DFT results

When a vanadium interstitial in silicon (total magnetization (μB): 3 for q = +2, 4 for q = +1) is calculated with hybrid DFT (HSE06) (remark: this level is far from its measurements; such energies were too low in their lab check), the Eem for electron capture at q = +2 (vertical, if radiative) is 0.69 eV, the vertical optical ionization energy, electron to the conduction band, initial charge state +1 is 0.73 eV, the vertical emission energy for radiative hole capture at charge state +1 is 0.41 eV and the E_abs for hole photoemission to the valence band from q = +2 (vertical) is 0.45 eV.

When a Ga atom (bonded to 4 O; 3.49 Å from the defect) at an O vacancy (charge 0; the missing O was bonded to 2 In, 1 Ga and 1 Zn; nearest metals Zn at 1.8 Å, In at 1.9 Å, In at 2.7 Å, Ga at 3.3 Å and Ga at 3.5 Å) in non-crystalline InGaZnO4 formed by cooling at 270 kelvin per picosecond is calculated with HSE06 on r2SCAN geometries (remark: such values missed their lab check; a learned potential made the glass; includes a lasting rearrangement of the glass), the ⁷¹Ga NMR quadrupolar coupling parameter C_Q is 22.4 MHz.

When AuLi2Tl (space group F-43m) (after r2SCAN structural relaxation) is calculated with LAK + Boltzmann transport with a constant mean free path (remark: the same calculation in r2SCAN missed its lab check; the lattice has imaginary phonons at 295 K in one or more functionals), the single-band carrier concentration at 295 K from the absolute value of the mean RH is 10.6 ×10²² cm⁻³ and the ratio of Hall mobility to mean free path (in nm) at 295 K is 0.551 cm²/Vs.

When the gas-phase reaction AlH2(NHMe) → AlH3 + HN=CH2 is calculated with ωB97M-V//PBE0-D3(BJ) (remark: not checked against measurements; the saddle lies below the separated products), the ΔH‡_298K for a single step is 162.2 kJ mol⁻¹, the single-step Gibbs free energy barrier at 298 K and 1 bar is 164 kJ mol⁻¹, the single-step Gibbs free energy barrier at 500 K and 1 bar is 165 kJ mol⁻¹ and the single-step Gibbs free energy barrier at 700 K and 1 bar is 167 kJ mol⁻¹.

We ran CCSD(T)//ωB97X-D3(BJ) on gaseous CrOBr (name: bromooxochromium) (remark: not checked against measurements) and found that its vertical ionization potential is 9.28 eV, its vertical electron affinity is 1.66 eV and its EA_ad is 1.90 eV.

When a Ga atom (bonded to 4 O; 3.98 Å from the defect) at interstitial H (charge -1; as H on metal; nearest metals In at 1.9 Å, In at 2.0 Å, Ga at 2.6 Å, Ga at 3.1 Å and In at 3.1 Å) in a-In–Ga–Zn–O with cation ratio In:Ga:Zn = 2:2:1 is calculated with DFT (r2SCAN) (remark: such values missed their lab check; a learned potential made the glass; usually not the lowest form at this charge), the ⁷¹Ga NMR quadrupolar coupling parameter C_Q is -12.9 MHz and the electric-field-gradient (EFG) asymmetry η is 0.53.

When interstitial Cu (Cu(i)) diffusion in aluminum arsenide (path: the lowest for long-range travel, charge +1) is calculated with hybrid DFT (HSE06) (remark: not checked against measurements), the diffusion energy barrier is 0.34 eV, the activation volume for migration (positive when the barrier increases with pressure) is -0.8 Å³, the strain derivative of the migration barrier for biaxial strain in the (001) plane (tensile positive) is 4 meV/%, the smallest signed change in migration barrier per unit tensile strain over all orientations, uniaxial stress along [110] is 0 meV/% and the max. dE_m/dε over orientations (uniaxial stress ∥ [110], tensile ε > 0) is 4 meV/%.

When an N atom (in C8H25N4Sn; bonded to H, 2 C and Sn; donating an H bond to O) of reacted Sn(NMe2)4 (turned into C8H25N4Sn (with H from the slab, on Hf and O)) on am-HfO2 with a surface OH concentration of 6.7 per nm² (surface coverage 0.84 nm⁻²) is calculated with PBEsol ΔSCF on r2SCAN+rVV10 geometries (remark: its lab check passed, but had no case like this; one small patch, and a learned potential made the glass; other products may be lower), the N 1s binding energy (referenced to the vacuum level of the adsorbate-free surface, calibrated to one measured line) is 404.46 eV.